Computed values

1. Pbcn Hf0.5Zr0.5O2 (010) slab in vacuum (2 cation layers), indexed on a 4.9 × 5.7 × 5.2 Å cell, Hf and Zr in alternate planes, bare: r²SCAN+rVV10 (remark: not checked against measurements; it may have no barrier to the lower form; only metastable) surface stress along the cell's 4.95 Å edge (positive if tensile) -0.19 N/m, surface stress perpendicular to the cell's 4.95 Å edge (positive if tensile) -5.94 N/m, magnitude of the shear surface stress along the cell's 4.95 Å edge 0.03 N/m